Formula; Space group; Case; Functional; Remark; Result
trigonal InGaAlN₃; P3m1, No. 156; under 5 GPa pressure; DFT (r2SCAN); without LO-TO splitting; highest optical phonon frequency at Γ 789 cm^-1
triclinic Sr₂Ga₂Si₂PN₅; P1, No. 1; lattice parameters set to Sr₂Al₂Si₂PN₅ values; DFT (r2SCAN); without LO-TO splitting; highest optical phonon frequency at Γ 962 cm^-1
monoclinic BeCuAlSe₃; Cm, No. 8; -; DFT (PBEsol); doubtful; static dielectric constant κ 9.5
rhombohedral Nb₂Ti₂C₃; R3m, No. 160; -; DFT (PBEsol); -; lowest zone-centre optic mode frequency (negative when imaginary) 79.17 cm^-1
Y3CuZn3Si2; P-62m; -; r2SCAN+rVV10; doubtful: it includes the strain energy of another functional's geometry; enthalpy of formation -0.64 eV per atom
hexagonal Fe₃PbSb₂; P6̄m2, No. 187; -; PBEsol+DMFT; -; "long-time d-shell moment in the paramagnet (maximum over sites) 1.945 Bohr magnetons; largest unscreened (instantaneous) d-shell local moment 2.394 Bohr magnetons; QP mass enhancement 4.825"
Mo3S5Se; R3; on the lattice of Zr3S5Se; r2SCAN+rVV10; without LO-TO splitting; highest optical phonon frequency at Γ 448 cm^-1
trigonal W₂Cu; P3̄m1, No. 164; -; hybrid DFT (HSE06); -; lowest zone-centre optic mode frequency (negative when imaginary) 74.36 cm^-1
Lu2Si2O7; C2/m; +1.5% biaxial strain in the (100) plane; DFT (PBEsol); without LO-TO splitting; highest optical phonon frequency at Γ 1081 cm^-1
orthorhombic ordered Mg₀.₂Cd₀.₈S; Imm2, No. 44; -; DFT (r2SCAN); -; "orientationally averaged effective hole mass (harmonic average) 0.471 m_e; maximum zone-centre phonon frequency ω_max of the modelled cell 346.7 cm^-1"
tetragonal Ag₂AlGaS₄; I4̄, No. 82; -; DFT (r2SCAN); -; "lowest zone-centre optic mode frequency (negative when imaginary) 35.96 cm^-1; ⟨ε_∞⟩ 5.715; static refractive index n(0) averaged over directions 2.391; optical birefringence (extraordinary minus ordinary) -0.068"
tetragonal ordered ZnSe₀.₅Te₀.₅; P4̄m2, No. 115; uniaxial strain ε = +0.5% along [001]; DFT-LDA; -; mean atomic volume 24.0 A^3/atom